An O atom (neighbours In at 2.08 Å (which has 5 O), In at 2.12 Å (5 O), In at 2.33 Å (6 O), In at 2.34 Å (6 O)) in a-InGaZnO4 at a low density of 5.53 g/cm³ (defect-free, melt-quenched sample 1) was studied in r²SCAN ΔSCF (remark: not checked against measurements; a learned potential made the glass), where its oxygen 1s core-level binding energy minus its mean value in the film without defects equals 0.02 eV.
An O atom (in C8H11O2Si; bonded to C and Si, and to Hf of the surface; one of 2 alike) of the adsorbed product of the step O-H* + SiPh(OMe)3 → O-SiPh(OMe)2* + MeOH on hydroxylated (-111) surface of monoclinic HfO2 with 2.3 terminal and 2.3 bridging OH groups per nm² (adsorbed at a surface density of 0.76 × 10¹⁴ per cm²) was studied in r²SCAN ΔSCF on r²SCAN+rVV10 geometries (remark: not checked against measurements; the product may have lower forms), where its core-level O 1s binding-energy shift (relative to O bonded to C and Si in gaseous SiPh(OMe)3) equals -0.70 eV, its initial-state part of the O 1s shift (relative to O bonded to C and Si in gaseous SiPh(OMe)3) equals 0.96 eV and its final-state (screening) part of the O 1s shift (relative to O bonded to C and Si in gaseous SiPh(OMe)3) equals -1.66 eV.